SOGGA gives the (10-10) surface of kotulskite (palladium monotelluride) (slab thickness = 3.6 Å) an average DOS within approximately ±0.2 eV of the Fermi level of 0.602 states/eV per atom.
MACE-MPA-0 (machine-learned potential) predicts that NbV2 (P63/mmc) has a heat of formation of -0.06 eV atom⁻¹.
HSE06+D3(BJ) gives a neutral Se interstitial in ZrTi4Se10 (P-3m1) (45-atom cell, from the pure elements) (remark: doubtful: it includes the strain energy of another functional's geometry) a ΔEf of 1.24 eV.
r²SCAN+rVV10 gives a monoclinic Pb2RuBiO6(001) slab (P2_1/c, #14) (slab thickness = 4.2 Å) (remark: not the ground state) a net magnetization of 0.10 Bohr magnetons per atom.